Task: estimate the HISS result for a substitutional manganese impurity at the vanadium site in intermetallic Nb₂VAu₂ (I4/mmm) (1/5 substitution).
Answer: density of states within about 0.4 eV of the Fermi energy 0.454 states/eV per atom